First-principles data

Calculations on Hf2Mn3Ir (R-3m) with DFT-r2SCAN yield a magnetic moment of 0.00 μB per atom.

Calculations on barium nitride (P-3m1) with r2SCAN+rVV10 yield an electrons per atom (filled shells, Ba 5p) of 5.9, a band centre from the Fermi level (filled shells, Ba 5p) of -12.45 eV, an electrons per atom (filled shells, N 2p) of 4.6 and a band centre from the Fermi level (filled shells, N 2p) of -0.79 eV.

Calculations on MgPt2Sn2 (C2/m) with DFT-r2SCAN yield an interband ε2 (3 eV) of 12 and an interband ε2 (5 eV) of 6.2.

With DFT-r2SCAN, we obtain for GaLaSn (Cc) a colour CIELAB (L*) of 76, a colour CIELAB (a*) of 0.00, a colour CIELAB (b*) of -2 and a colour CIELAB (C*) of 2.

Calculations on LiGaTeS (Cc) with DFT-HSE06 yield a theoretical least direct gap of 3.04 eV, a theoretical band gap with spin-orbit coupling of 2.93 eV and a theoretical least direct gap with spin-orbit coupling of 2.93 eV.

Calculations on Ca3P6O6N8 (P-3) with DFT-r2SCAN yield an electron density of states mass of 0.96 m_e, an effective density of conduction states at 300 K of 2.4e+19 per cm³, a distance to the next conduction band of 0.57 eV, a hole mass of 1.6 m_e, a hole density of states mass of 2.8 m_e and an effective density of valence states at 300 K of 1.2e+20 per cm³.

With r2SCAN+U, we obtain for Co2CuF8Na (Cmmm) an electrons per atom (filled shells, Cu 3d) of 8.8, a band centre from the Fermi level (filled shells, Cu 3d) of -3.69 eV, an electrons per atom (filled shells, Co 3d) of 7.0, a band centre from the Fermi level (filled shells, Co 3d) of -2.86 eV, an electrons per atom (filled shells, F 2p) of 5.7 and a band centre from the Fermi level (filled shells, F 2p) of -3.90 eV.

With r2SCAN shifted to the HSE06 gap + SOC, we obtain for Cs3Rb2I5 (C2/m) an onset of direct absorption at 1 per μm of 4.68 eV, a theoretical onset above band gap of 0.05 eV, an onset of direct absorption at 10 per μm of 5.26 eV, a direct absorption at 589 nm of 0.00 per μm and an efficiency of an ideal solar cell 0.5 μm thick by direct absorption of 0.0 %.